DFT results

formula; space group; system; functional; result
trigonal WVS3Te; P3m1; using the WMoS3Te cell parameters; PBEsol; net moment 0.10 μB/atom
rhombohedral Sc2GaAlO6; R3; -; LDA; mean electron mass 2.54 m_e
tetragonal FeCo3; P4/mmm; (100) biaxial strain, ε = +2%; PBE; "lattice constant c 7.278 Å; density 8.382 g/cm³; mean distance to the nearest neighbour 2.474 Å; shortest distance from Fe to its first shell of neighbours 2.474 Å; longest distance from Fe to its first shell of neighbours 2.591 Å; strain normal to the (100) plane -1.386 %"
trigonal PbSn2SSe2; P-3m1; (11-20) biaxial strain, ε = -3.6%; RPBE; "energy relative to the unstrained cell 22.52 meV/atom; mean in-plane stress, positive in tension -3.636 GPa"
tetragonal CsLa2CAs; P4mm; -; PBEsol; energy of formation -0.15 eV/atom
tetragonal KYZr2O6; P4/mmm; using the KLaZr2O6 cell parameters; HSE06@PBE; calculated band gap 4.59 eV
Ba3GaPO7; P63mc; -; PBE; hole mass (harmonic mean over directions) 5.947 m_e
monoclinic Pb2Sn8Se5Te5; Cm; -2.4% (001) biaxial strain, out-of-plane dimension fixed; PET-MAD-S 1.6 (machine-learned potential); "energy relative to the unstrained cell 9.401 meV/atom; mean in-plane stress, positive in tension -2.171 GPa"